Crystal; Symmetry; Theory; Remark; Formation enthalpy [eV/atom]
triclinic AlTlZnS3Te; P1, No. 1; DFT-HSE06; -; -0.67
orthorhombic AuPtLa2; Amm2, No. 38; PET-MAD-S 1.6 (machine-learned potential); -; -1.07
Ca6SnO8; Fm-3m; DFT-PBEsol; -; -2.81
In4S4TeSe; C2/m; r²SCAN+rVV10; doubtful: it includes the strain energy of another functional's geometry; -0.60